Simulation summary

r2SCAN+rVV10 run on tetragonal AlKPo2 (space group I4/mcm) finished: E_form = -0.72 eV per atom